Calculated properties

triclinic Hg$_{2}$SCN (P$\bar{1}$, no. 2) / r²SCAN+D4 / computed band gap 0.89 eV
rhombohedral Li$_{2}$F (R$\bar{3}$m, no. 166) / r²SCAN+rVV10 / density 1.55 g/cm³ / cohesive energy 3.38 eV/atom / states at Fermi level 0.122 per eV per atom
HfZrN2 (P63/mmc) / r2SCAN / volume 11.9 Å³/atom
hexagonal LuCuAl (P$\bar{6}$2m, no. 189) / r²SCAN+rVV10 / formation energy -0.49 eV/atom
orthorhombic Tl$_{2}$Cu$_{2}$TiTe$_{4}$ (C222, no. 21) / HSE06 / computed least direct gap 1.41 eV
monoclinic CsHfIO$_{6}$ (P2/c, no. 13) / r²SCAN+rVV10 / net magnetic moment 0.00 μB/atom
monoclinic lithium tetrafluoroaluminate (P2$_{1}$/c, no. 14) / r2SCAN / electronic permittivity 1.98
Ca2MgAl3 (P63/mmc) / r²SCAN, for the best-conducting or the mean polarisation / energy of the lowest plasmon for the best-conducting or the mean polarisation 12.43 eV
orthorhombic Li$_{3}$VS$_{4}$ (Pmn2$_{1}$, no. 31) / r²SCAN, at 0 K, by one route / spontaneous polarisation 60.8 μC/cm²
orthorhombic KCa$_{2}$YO$_{4}$ (Cmmm, no. 65), gap: G0W0 / the Bethe-Salpeter equation (on r²SCAN's bands) / binding energy of the lowest singlet exciton by the Bethe-Salpeter equation 0.571 eV / height of the lowest singlet exciton above the lowest triplet 61.2 meV
Th3As4 (I-43d) / r2SCAN / volume 25.2 Å³/atom
orthorhombic copper zinc silicon selenide (Pmm2, no. 25) / r²SCAN+rVV10 / volume 21.0 Å³/atom
monoclinic scandium oxyiodide (C2/m, no. 12) / a fit to the RPA's screening (on r²SCAN's bands) / inverse range of the screening 1.27 Å⁻¹
CsAsF4 (P21) / G0W0@r²SCAN (with r²SCAN's spin-orbit coupling added) / computed least direct gap by G0W0 with spin-orbit coupling 8.01 eV / computed excess of the least direct gap over the band gap by G0W0 with spin-orbit coupling 0.04 eV
trigonal Zn$_{2}$Fe(PO$_{4}$)$_{2}$ (P$\bar{3}$, no. 147) / r²SCAN+U (remark: the magnetic order is undecided) / net magnetic moment 0.31 μB/atom
orthorhombic YCrB$_{4}$ (Cmmm, no. 65) / r2SCAN / density 5.18 g/cm³ / energy above competing phases -109 meV/atom / cohesive energy 6.09 eV/atom / states at Fermi level 0.04 per eV per atom; vs measured: YCrB4 (YCrB4 type, Pbam): density = 5.14 g/cm³
PdHg2 (P4/mmm) / r2SCAN / density 12.62 g/cm³ / energy above competing phases -12 meV/atom / cohesive energy 1.86 eV/atom / states at Fermi level 0.42 per eV per atom
hexagonal Mg$_{2}$Pt$_{3}$O$_{8}$ (P6$_{3}$mc, no. 186), temperature: 300 / Boltzmann equation in r²SCAN / mean lattice thermal conductivity at 300 K by the Boltzmann equation in r2SCAN 17.62 W/(m K) / lattice thermal conductivity in r2SCAN at 300 K in the worst direction 7.75 W/(m K) / ratio of the lattice thermal conductivity in r2SCAN at 300 K in the best direction to that in the worst 2.9 / mean width of the phonons, as a share of their frequency, in r2SCAN at 300 K 0.9 % / share of the lattice thermal conductivity that is tunnelling between modes at 300 K by the Boltzmann equation in r2SCAN 2 %
orthorhombic NaLi$_{2}$Cl$_{3}$ (Cmc2$_{1}$, no. 36) / r2SCAN / net magnetic moment 0.00 μB/atom
orthorhombic NbOBr$_{2}$F (Imm2, no. 44), gap: HSE06, wavelength: 589, thickness: 500 / r2SCAN / computed Kane energy of the transition across the least direct gap 0.00 eV
β1-NiZn (P4/mmm, no. 123) / phonons alone in PBEsol, at 300 K / mean free path of electrons at 300 K 27.9 nm
delta-Pd2Al3 (P-3m1) / PBEsol / phonon-limited resistivity at 300 K along the best direction 5.83 μΩ cm / ratio of the highest to the lowest resistivity by direction 1.34 / phonon-limited resistivity at 77 K by Ziman's formula 0.78 μΩ cm / rise of the phonon-limited resistivity with temperature at 300 K 0.384 % per K / Drude lifetime of the electrons at 300 K 22.6 fs / plasma energy in PBEsol 5.84 eV
rhombohedral Ca$_{3}$Sb$_{2}$Te$_{2}$S$_{4}$ (R$\bar{3}$m, no. 166) / r²SCAN+rVV10 / density 4.30 g/cm³ / energy above competing phases 31 meV/atom / cohesive energy 4.10 eV/atom
Li2VO3 (Fddd) / r²SCAN+U / net magnetic moment 0.00 μB/atom